Relaxed structures from a DFT study of Cl on C's site in SiC (P63mc); 4H polytype

They can include metastable forms, forms that only their symmetry keeps from distorting, and reference structures, such as a clean host or a free molecule. Many lattices were held, and may come from another functional. Learned potentials proposed many of the starting structures, and made any amorphous part.

A supercell with the defect (47 C, 1 Cl and 48 Si atoms, net moment 1 μB), relaxed in r2SCAN:
96
Lattice="9.2337 5.3311 0 -9.2337 5.3311 0 0 5.3311 10.0772" pbc="T T T"
Si 1.539 2.67 0.008
Si -6.112 5.317 0.006
Si -3.038 5.336 0.033
Si -0.036 5.337 0.031
Si 3.038 5.317 0.008
Si -4.64 7.969 0.004
Si -1.538 7.992 0.009
Si 1.567 7.972 0.004
Si 4.616 7.999 0.009
Si 5.877 5.164 0.116
Si 0.276 10.502 0.114
Si -1.537 3.323 0.24
C -1.541 2.636 1.949
C 1.535 2.664 1.893
C -6.153 5.33 1.892
C 3.077 5.328 1.892
C 6.138 5.319 1.915
C -3.112 5.358 1.918
C 0.033 5.359 1.915
C -4.63 7.998 1.888
C -1.539 7.996 1.892
C 1.551 7.999 1.888
C 4.619 7.993 1.892
C 0.018 10.65 1.914
Si 0.003 1.776 2.532
Si -4.617 4.449 2.529
Si 1.542 4.45 2.528
Si 4.588 4.426 2.542
Si -1.54 4.47 2.466
Si -6.157 7.1 2.528
Si -3.097 7.113 2.525
Si 0.02 7.115 2.527
Si 3.079 7.1 2.525
Si 6.153 7.107 2.534
Si -1.537 9.767 2.525
Si 1.569 9.759 2.543
C -1.537 4.436 4.388
C 1.547 4.434 4.411
C -6.157 7.101 4.417
C -3.092 7.123 4.403
C 0.016 7.123 4.405
C 3.08 7.101 4.417
C 6.151 7.104 4.42
C -4.621 9.769 4.425
C -1.536 9.784 4.402
C 1.546 9.77 4.425
C 4.612 9.764 4.411
C 0.006 12.435 4.419
Si -3.067 5.335 5.003
Si -0.008 5.335 5.004
Si 3.074 5.329 5.042
Si -7.693 7.995 5.04
Si -4.622 7.993 5.036
Si -1.538 7.993 5.016
Si 1.545 7.993 5.037
Si 4.616 7.994 5.04
Si 7.696 8.006 5.018
Si -3.078 10.663 5.04
Si 0.003 10.664 5.04
Si 3.083 10.659 5.043
C 0.049 5.305 6.911
C -4.617 7.991 6.925
C 1.541 7.991 6.925
C 4.613 7.991 6.929
C -1.537 8.052 6.915
C 6.108 10.635 6.91
C -6.15 10.658 6.93
C -3.076 10.664 6.924
C 0.001 10.665 6.924
C 3.073 10.658 6.93
C -1.538 13.337 6.917
C 1.544 13.323 6.93
Si -1.539 6.22 6.962
Si 1.55 6.216 7.548
Si 6.147 8.877 7.545
Si 4.605 11.547 7.549
Si 0.008 14.21 7.545
Si -6.153 8.882 7.557
Si -3.085 8.891 7.556
Si 0.008 8.894 7.556
Si 3.076 8.883 7.558
Si -4.613 11.548 7.56
Si 1.535 11.55 7.56
Si -1.538 11.56 7.551
C -3.133 8.895 9.429
C 0.058 8.9 9.427
C -1.537 11.59 9.434
Cl -1.542 6.22 9.463
C 1.566 6.22 9.453
C -6.149 8.881 9.453
C 3.071 8.88 9.453
C 6.143 8.856 9.451
C -4.606 11.55 9.453
C 1.53 11.553 9.455
C 4.589 11.551 9.453
C 0.014 14.19 9.451

A supercell with the defect (47 C, 1 Cl and 48 Si atoms, net moment 1 μB), relaxed in HSE06:
96
Lattice="9.2337 5.3311 0 -9.2337 5.3311 0 0 5.3311 10.0772" pbc="T T T"
Si 1.539 2.671 0.008
Si -6.112 5.317 0.005
Si -3.039 5.337 0.033
Si -0.034 5.338 0.031
Si 3.037 5.318 0.007
Si -4.641 7.969 0.003
Si -1.538 7.992 0.009
Si 1.567 7.972 0.003
Si 4.616 8 0.008
Si 5.877 5.164 0.115
Si 0.276 10.502 0.114
Si -1.537 3.323 0.241
C 1.536 2.664 1.894
C -6.154 5.33 1.891
C 3.077 5.328 1.892
C 6.137 5.319 1.916
C -3.112 5.357 1.918
C 0.033 5.358 1.915
C -4.63 7.998 1.888
C -1.539 7.996 1.893
C 1.551 8 1.888
C 4.619 7.993 1.892
C 0.019 10.65 1.915
C -1.541 2.637 1.951
Si 0.003 1.776 2.532
Si -4.617 4.448 2.528
Si 1.543 4.449 2.527
Si 4.588 4.426 2.543
Si -1.54 4.47 2.469
Si -6.157 7.1 2.527
Si -3.096 7.113 2.525
Si 0.02 7.115 2.527
Si 3.079 7.1 2.525
Si 6.153 7.108 2.535
Si -1.537 9.767 2.524
Si 1.569 9.758 2.544
C -1.537 4.437 4.39
C 1.548 4.433 4.411
C -6.157 7.1 4.417
C -3.091 7.123 4.404
C 0.015 7.123 4.406
C 3.079 7.101 4.416
C 6.15 7.104 4.42
C -4.621 9.769 4.425
C -1.536 9.785 4.401
C 1.546 9.77 4.425
C 4.611 9.763 4.41
C 0.007 12.435 4.42
Si -3.069 5.333 5.002
Si -0.006 5.333 5.002
Si 3.074 5.328 5.042
Si -7.692 7.994 5.039
Si -4.622 7.992 5.037
Si -1.538 7.996 5.014
Si 1.545 7.993 5.037
Si 4.615 7.994 5.039
Si 7.696 8.007 5.018
Si -3.078 10.663 5.04
Si 0.003 10.664 5.04
Si 3.083 10.659 5.042
C 0.049 5.305 6.91
C -4.617 7.991 6.926
C 1.541 7.991 6.925
C 4.613 7.991 6.929
C -1.537 8.052 6.914
C 6.108 10.635 6.909
C -6.149 10.658 6.931
C -3.076 10.664 6.924
C 0.001 10.666 6.924
C 3.072 10.658 6.93
C -1.538 13.337 6.918
C 1.544 13.323 6.93
Si -1.54 6.22 6.963
Si 1.551 6.216 7.548
Si 6.147 8.877 7.545
Si 4.605 11.547 7.548
Si 0.008 14.21 7.545
Si -6.154 8.883 7.557
Si -3.085 8.892 7.556
Si 0.008 8.894 7.556
Si 3.076 8.883 7.557
Si -4.613 11.549 7.559
Si 1.535 11.55 7.56
Si -1.538 11.56 7.551
C -3.133 8.896 9.43
C 0.058 8.901 9.427
C -1.537 11.589 9.434
Cl -1.542 6.218 9.467
C 1.567 6.221 9.453
C -6.15 8.882 9.453
C 3.072 8.881 9.453
C 6.143 8.856 9.451
C -4.606 11.551 9.452
C 1.53 11.554 9.455
C 4.589 11.551 9.453
C 0.014 14.19 9.451

A supercell with the defect (47 C, 1 Cl and 48 Si atoms, net moment 1 μB), relaxed in PBEsol:
96
Lattice="9.2337 5.3311 0 -9.2337 5.3311 0 0 5.3311 10.0772" pbc="T T T"
Si 1.546 2.673 0.01
Si -6.126 5.317 0.009
Si 3.052 5.319 0.012
Si -3.074 5.36 0.016
Si 0.001 5.358 0.014
Si -4.641 7.985 0.007
Si -1.54 7.99 0.01
Si 1.568 7.986 0.005
Si 4.61 8.003 0.011
Si 5.797 5.117 0.149
Si 0.331 10.473 0.138
Si -1.533 3.164 0.176
C -1.542 2.665 1.935
C 1.538 2.664 1.894
C -6.15 5.333 1.893
C -3.091 5.344 1.9
C 0.011 5.346 1.899
C 3.07 5.333 1.895
C 6.146 5.33 1.929
C -4.627 7.993 1.891
C -1.54 7.999 1.895
C 1.545 7.995 1.889
C 4.617 7.995 1.893
C 0.012 10.658 1.925
Si 0.004 1.776 2.53
Si -4.615 4.449 2.523
Si 4.589 4.43 2.53
Si -1.54 4.472 2.513
Si 1.541 4.45 2.523
Si -6.153 7.099 2.53
Si -3.092 7.11 2.521
Si 0.014 7.113 2.525
Si 3.074 7.099 2.525
Si 6.152 7.109 2.536
Si -1.536 9.777 2.526
Si 1.567 9.76 2.533
C -1.536 4.438 4.405
C 1.547 4.434 4.408
C -6.157 7.102 4.419
C -3.088 7.118 4.404
C 0.013 7.118 4.407
C 3.08 7.103 4.416
C 6.153 7.107 4.419
C -4.62 9.768 4.42
C -1.535 9.783 4.406
C 1.547 9.769 4.421
C 4.614 9.764 4.407
C 0.004 12.438 4.416
Si -3.077 5.335 5.009
Si 0.002 5.335 5.01
Si 3.077 5.33 5.038
Si -7.692 7.995 5.039
Si -4.621 7.994 5.034
Si -1.538 7.996 5.013
Si 1.545 7.994 5.034
Si 4.615 7.994 5.039
Si 7.696 7.999 5.026
Si -3.08 10.662 5.036
Si 0.006 10.664 5.035
Si 3.082 10.661 5.04
C 0.047 5.307 6.913
C -4.614 7.995 6.926
C 1.539 7.995 6.925
C 4.613 7.994 6.926
C -1.536 8.05 6.916
C 6.111 10.636 6.912
C -6.151 10.66 6.926
C -3.078 10.667 6.924
C 0.003 10.668 6.923
C 3.075 10.66 6.927
C -1.538 13.333 6.919
C 1.544 13.326 6.927
Si -1.539 6.221 7.018
Si 1.552 6.22 7.548
Si 6.148 8.875 7.547
Si 4.605 11.55 7.55
Si 0.007 14.209 7.547
Si -6.154 8.886 7.555
Si -3.085 8.898 7.551
Si 0.01 8.901 7.551
Si 3.077 8.887 7.557
Si -4.617 11.552 7.553
Si -1.539 11.554 7.552
Si 1.539 11.553 7.554
C 1.573 6.235 9.446
C 6.153 8.842 9.442
C -6.147 8.886 9.448
C -3.12 8.91 9.441
C 0.049 8.915 9.438
C 3.069 8.885 9.448
C -1.538 11.567 9.446
C 4.583 11.569 9.447
C 0.005 14.182 9.445
Cl -1.548 6.234 9.472
C -4.618 11.557 9.45
C 1.537 11.559 9.451

A supercell with the defect (47 C, 1 Cl and 48 Si atoms, net moment 1 μB), relaxed in RPBE:
96
Lattice="9.2337 5.3311 0 -9.2337 5.3311 0 0 5.3311 10.0772" pbc="T T T"
Si 1.544 2.672 0.01
Si -6.122 5.317 0.007
Si -0.011 5.35 0.019
Si 3.047 5.318 0.01
Si -3.062 5.35 0.021
Si -4.64 7.98 0.005
Si -1.539 7.99 0.01
Si 1.567 7.982 0.005
Si 4.611 8.001 0.01
Si 5.83 5.136 0.135
Si 0.31 10.483 0.128
Si -1.535 3.242 0.207
C -1.542 2.651 1.944
C 1.537 2.664 1.894
C -6.151 5.332 1.892
C -3.099 5.349 1.907
C 3.073 5.33 1.894
C 6.143 5.326 1.925
C 0.02 5.35 1.905
C -4.628 7.994 1.889
C -1.539 7.997 1.894
C 1.547 7.996 1.888
C 4.618 7.994 1.893
C 0.014 10.655 1.921
Si 0.004 1.775 2.532
Si -4.616 4.448 2.525
Si 1.542 4.449 2.525
Si 4.589 4.428 2.534
Si -1.54 4.47 2.496
Si -6.154 7.099 2.529
Si -3.094 7.111 2.523
Si 0.017 7.113 2.526
Si 3.075 7.099 2.525
Si 6.152 7.108 2.537
Si -1.536 9.773 2.526
Si 1.567 9.76 2.535
C -1.537 4.437 4.398
C 1.546 4.434 4.409
C -6.157 7.101 4.418
C -3.09 7.12 4.404
C 0.014 7.12 4.406
C 3.08 7.102 4.416
C 6.151 7.105 4.42
C -4.621 9.768 4.421
C -1.536 9.783 4.405
C 1.546 9.769 4.422
C 4.613 9.764 4.409
C 0.005 12.437 4.418
Si -3.073 5.335 5.008
Si -0.002 5.335 5.009
Si 3.076 5.329 5.039
Si -7.693 7.994 5.039
Si -4.622 7.994 5.034
Si -1.539 7.995 5.015
Si 1.545 7.994 5.035
Si 4.615 7.994 5.039
Si 7.696 8.002 5.022
Si -3.079 10.662 5.037
Si 0.005 10.663 5.037
Si 3.083 10.66 5.041
C 0.049 5.305 6.914
C -4.615 7.993 6.925
C 1.54 7.993 6.924
C 4.612 7.992 6.927
C -1.536 8.052 6.918
C 6.109 10.635 6.913
C -6.15 10.659 6.927
C -3.078 10.666 6.924
C 0.002 10.667 6.923
C 3.074 10.659 6.928
C -1.538 13.334 6.918
C 1.545 13.325 6.928
Si -1.539 6.221 6.996
Si 1.552 6.218 7.548
Si 6.148 8.875 7.546
Si 4.604 11.549 7.549
Si 0.007 14.208 7.546
Si -6.154 8.885 7.556
Si -3.085 8.896 7.553
Si 0.01 8.898 7.552
Si 3.077 8.886 7.557
Si -4.615 11.55 7.556
Si -1.538 11.556 7.552
Si 1.538 11.552 7.556
C 1.571 6.231 9.448
C 6.15 8.846 9.444
C -6.148 8.884 9.449
C -3.128 8.903 9.435
C 0.055 8.909 9.432
C 3.07 8.884 9.449
C -1.537 11.574 9.441
C 4.586 11.563 9.448
C 0.007 14.184 9.446
Cl -1.545 6.232 9.467
C -4.614 11.554 9.451
C 1.535 11.558 9.452
